DFT results

monoclinic Ni8Rh2Sn (C2/m) / r²SCAN / magnetization M 0.55 Bohr magnetons per atom
orthorhombic CaCrPa2O8 (Cmmm) / r²SCAN / magnetization M 0.00 Bohr magnetons per atom